Simulation summary

Calculations on SnGe4CSi2 (P1) with PBEsol yield a polycrystalline longitudinal sound velocity of 5.687 km s⁻¹, an aggregate shear-wave velocity VS of 3.330 km s⁻¹ and a Debye temperature from elastic constants of 405.9 K.